crystal, symmetry, system, method, conduction band minimum below the vacuum level [eV], measured
Li₃Zn₂SbO₆ (010), C2/m, 4.6 Å film, PBE0@PBE, 2.7, -
Al₄N₃F₃ (100), C2, 16.4 Å film, HSE06@PBE, 2.8, -
delafossite CuInO2, R-3m, "(11-20) surface, 6.7 Å film", PBE, 4.4, -
rutile-type silicon dioxide (110), -, 15.0 Å film, r²SCAN, 3.5, SiO2 (amorphous): electron affinity = 0.9 eV (298 K)